Simulation summary

DFT-r2SCAN run on LuOsPd (P-1) finished: V/N = 17.8 Å³ per atom
DFT-HSE06 run on SrBe(CO3)2 (C2) finished: E_form = -2.15 eV/atom
r2SCAN+U run on Cu2NiO3 (P-1) finished: max. atomic moment = 1.64 μ_B, spontaneous magnetization = 0.00 T
HSEsol run on Cs4Au4InBi (I-4) finished: computed smallest direct gap = 0.62 eV, bandgap calculated with spin–orbit coupling (SOC) = 0.10 eV, D_calc = 6.96 g/cc, energy above the lowest-energy combination of other phases = 137 meV per atom
r2SCAN+DMFT at 600 K, paramagnetic run on Ba2La3Ti2Nb2O15 (P-3c1) finished: maximum instantaneous local moment along a single axis (DMFT) = 1.22 μ_B, largest dynamically screened local magnetic moment along a single axis in the paramagnetic phase (DMFT) = 0.30 μ_B, DMFT bandgap E_g in the PM phase = 0.0 eV
DFT-r2SCAN run on NbOF (P4/mmm) finished: D_calc = 4.64 g/cc, energy above the lowest-energy combination of other phases = 89 meV per atom, atomisation energy per atom = 6.14 eV/atom, density of states at the Fermi level = 0.26 per eV per atom
r2SCAN+U run on BiW2O7 (P-1) finished: K_0 = 83 GPa
DFT-r2SCAN run on Fe5Pt2 (C2/m) finished: net magnetic moment μ = 2.23 μB/atom